Calculated properties

DFT-r2SCAN run on Al3Sc (Pm-3m, cubic), L12 structure, in shear on (001) along [100], other stresses relaxed (remark: past the first instability in r2SCAN) finished: d(Al–Al) (most elongated Al–Al bond, shear strain γ = 24.5%) = 3.403 Å, d(Al–Al) (most elongated Al–Al bond, shear strain γ = 28%) = 3.493 Å, d(Al–Al) (most elongated Al–Al bond, shear strain γ = 29.8%) = 3.543 Å